{"compound": "gas-phase dissociative ionization e⁻ + AlCpMe2 → AlMe2 + Cp⁺ + 2 e⁻", "method": "CCSD(T)//ωB97X-D3(BJ)", "remark": "not checked against measurements", "minimum energy thermochemically required for the reaction at 0 K [eV]": 11.82}
{"compound": "the gas-phase dissociative ionization e⁻ + SiF2(NHMe) → SiF(NHMe)⁺ + F + 2 e⁻", "method": "B2GP-PLYP-D3(BJ)//ωB97X-D3(BJ)", "remark": "not checked against measurements", "minimum energy thermochemically required for the reaction at 0 K [eV]": 13.44}